First-principles data

HSE06 predicts that HfCs2Cl4Br2 (#12) has a theoretical band gap of 5.04 eV.
PBEsol+SOC gives C4H12Br4FeP (F-43m) (-1% biaxial strain in the (001) plane) a magnetic moment per atom of 0.23 μ_B/atom.
HSE12s gives Y2CoPdC (P4/mmm) a theoretical band gap of 0.00 eV.
r2SCAN gives the calcium cobalt copper oxide Ca2Co2CuO5 (#38) (biaxially strained by +2% in the (001) plane) (remark: doubtful: the run may have ended in a false, metastable or unconverged electronic or spin state) an average volume per atom of 12.0 Å^3/atom.
SevenNet-l3i5 (machine-learned potential) gives stannite ZnAg2SiSe4 (biaxially strained by -1% in the (001) plane) a strain energy of 0.840 meV/atom and a ⟨σ∥⟩ (tension positive) of -0.537 GPa.
vdW-DF2 gives Li2TeS4 (#121) an E_form of -0.61 eV/atom.
PBEsol gives Pd8Mn intermetallic (#139) a lowest optical-branch frequency at the BZ center (negative for an imaginary mode) of 122.3 cm⁻¹.
MACE-MPA-0 (machine-learned potential) predicts that ZrSc5Ru8In2 intermetallic (#10) has an E_form of -0.44 eV/atom.